r²SCAN predicts that a missing oxygen atom complexed with a nitrogen substitutional on oxygen (VO–NO) in romarchite (SnO) (defect charge of +1) has a Bader charge of one Sn atom 3.4 Å from the defect center of 1.25 e, a Bader charge of one O atom 3.7 Å from the defect center of -1.31 e, a Bader charge of one O atom 4.1 Å from the defect center of -1.31 e, a Bader charge of one O atom 4.8 Å from the defect center of -1.31 e, an O Bader charge averaged over 2 atoms located 4.9 Å from the center of the defect of -1.31 e and a Bader charge of one Sn atom 4.9 Å from the defect center of 1.31 e. r2SCAN on r2SCAN+rVV10 geometries predicts that a Sn atom (in Br2Sn; bonded to 2 Br, and to 2 O of the surface) of the adsorbed product of the step O-H* + O-SnBr3* → (O)2SnBr2* + HBr (earlier: SnBr4 binds at O-H and loses Br as HBr) on amorphous SiO2 with 4.1 OH per nm² (coverage 0.69 per nm²) (remark: one small patch, and a learned potential made the glass; the surface is metastable, as it has a lower form; the product may have lower forms) has a Bader charge on Sn in the ground state of 2.09 e, a q_Bader(Sn) with the core hole (hole charge included) of 2.27 e and a Bader electrons gained by the adsorbate upon core-hole creation (overestimates the charge transfer) of 0.31. r²SCAN predicts that an added Sn atom in N1 V1 (P-6m2, #187) (having replaced one V by kick-out, that V pushed off its site) has a Bader charge on Sn of 1.60 e, a magnetic moment on the Sn atom of 0.01 μB, an Ω_rel of 27.2 Å3, a d_min(Sn-N) of 2.14 angstrom and a d_min(Sn-V) of 2.48 angstrom. r²SCAN gives vacancy-assisted tin migration in Ir1 O2 (P42/mnm, #136) (occupying the Ir lattice site, associated with a missing Ir atom) (remark: a structure wasn't relaxed in its final electronic state) a net Bader charge of the Sn atom in the transition state of 2.60 e, a magnetic moment of Sn at the transition state of 0 μB, a relaxation volume ΔV_rel at the transition state of 8.5 Å3 and a d_min(Sn-O) at the TS of 2.01 angstrom. r²SCAN predicts that an extra Sn atom in amorphous La2O3 (charge +2, mean over cells) (remark: a learned potential made the glass) has a Bader net charge qB of Sn at the initial site of the migration path of 1.23 e, an initial-state total magnetic moment for migration of 0.0 μB, a distance between Sn and the closest neighboring atom in the initial configuration for migration of 2.04 angstrom and an E_strain of the glass (initial state of migration) of 1.66 eV. r²SCAN predicts that interstitial tin (Sn_i) diffusion in C1 W1 (P-6m2, #187) has a tin Bader net charge in the minimum-energy state of -0.02 e, a Sn magnetic moment in the lowest-energy configuration of 0 μB, a ΔV_rel (ground state) of 26.6 Å3, a d_min(Sn-W) in the lowest-energy configuration of 2.44 angstrom and a d_min(Sn-C) in the lowest-energy configuration of 2.81 angstrom.